DFT results

CsZrPS5 (No. 2) | r2SCAN+rVV10 | energy above hull (E_hull) 0.0 meV/atom | cohesive energy per atom 4.43 eV/atom | theoretical density 3.13 g/cm³
beta-Ge3N4 (P63/m) | r2SCAN meta-GGA | K/G 2.26 | compressional wave velocity 7.74 km/s | shear wave velocity 4.08 km/s | average acoustic velocity 4.57 km/s | Debye temperature 588 K | theoretical minimum κL 1.7 W/mK
LaAg2Si2 (P4/nmm) | r2SCAN meta-GGA | g(EF) 0.32 per eV per atom
Mg4Ag3In (No. 123) | r2SCAN meta-GGA | lightness (L*) 93 | CIELAB a* 1 | colour coordinate b* -1 | chroma C* 1